DFT results

C28H24N6 (P-1, no. 2) by r2SCAN+SOC => VB spin splitting 0.00 meV, valence-band spin-splitting coefficient α 0.00 eV Å, conduction-electron spin splitting 0.00 meV, conduction-band spin-splitting coefficient α 0.00 eV Å
La3Fe (Cmcm) by r²SCAN => principal EFG component Vzz at the Fe site -1.17 ×10²¹ V/m², η of the EFG at Fe 0.37
Sr2MgZn4Ge3 (strontium magnesium zinc germanide) (P-4m2, no. 115) by r²SCAN => g(EF) 0.21 per eV per atom
C6H6BBrO2 (P-1, no. 2) by r2SCAN+rVV10 => elastic constant C11 31.7 GPa, elastic constant C12 6.9 GPa, elastic constant C13 9.2 GPa, elastic constant C22 39.0 GPa, elastic constant C23 12.0 GPa, elastic constant C33 14.0 GPa
fcc Ho by r²SCAN => elastic constant C11 57.0 GPa, elastic constant C12 32.4 GPa, elastic constant C44 32.3 GPa
YTaIr2Al intermetallic (I-4m2, no. 119), 193Ir Mössbauer resonance by r²SCAN => isomeric shift of iridium referred to Ir metal 2.19 mm/s
YPd2Ga (R-3m) by r²SCAN => CIELAB lightness L* 76, colour parameter a* 3, b* 11, C* value in CIELAB color space 11
K8Pd3H8 (potassium palladium hydride) (C2/m, no. 12) by r2SCAN shifted to the HSE06 gap => calculated absorption threshold measured from the band-gap energy 0.01 eV, E_onset (direct absorption, α = 10/μm) 2.02 eV, direct absorption coefficient at 589 nm 14 per μm, ideal solar cell efficiency η (thickness L = 0.5 μm, direct absorption) 31.1 %
Ti6Bi2N (titanium bismuth nitride) (P-3m1, no. 164) by r²SCAN => ρλ figure of merit along the worst transport axis 22.4 ×10⁻¹⁶ Ω m²
NaLi6BiO6 (sodium lithium bismuth oxide) (R-3m, no. 166) by r²SCAN => basal-plane hole effective mass 1.9 m₀, c-axis hole effective mass 1.3 m₀
K3Zn2F9 (P-3m1) by r²SCAN => ħω_p 1.00 eV, Fermi-surface rms average of vF 1.21 ×10⁵ m/s, resistivity–mean free path product (ρλ) 69.5 ×10⁻¹⁶ Ω m², ħω_p,min 0.45 eV, ωp,max 1.19 eV, ρ × λ (best axis) 49.9 ×10⁻¹⁶ Ω m²
Th3PuN6 (thorium plutonium nitride) (P-1, no. 2) by r²SCAN => electron occupation of the 5f subshell per plutonium atom 4.9, plutonium 5f band centre (filled states only, valence band top at zero) -1.46 eV, electron occupation of the 2p subshell per nitrogen atom 3.8, nitrogen 2p band centre (filled states only, valence band top at zero) -2.15 eV
Cs2TlInBr6 (cesium thallium indium bromide) (Fm-3m, no. 225) by r2SCAN+rVV10 shifted to the HSE06 gap => direct absorption coefficient at 589 nm 0.00 per μm, ideal solar cell efficiency η (thickness L = 0.5 μm, direct absorption) 2.8 %
Fr2LiPuBr6 (francium lithium plutonium bromide) (Fm-3m, no. 225) by r2SCAN+U => net magnetization 0.16 T
CsBrF4 (Immm, no. 71) by r2SCAN+SOC => VB spin splitting 0.00 meV, valence-band spin-splitting coefficient α 0.00 eV Å, conduction-electron spin splitting 0.00 meV, conduction-band spin-splitting coefficient α 0.00 eV Å
TaC10N2H10Cl4 (C2/m, no. 12) by r2SCAN+rVV10 => energy above the convex hull 176 meV/atom, cohesive energy per atom 4.92 eV/atom, crystallographic density Dx 2.46 g/cm³, E_form (SOC) -0.344 eV/atom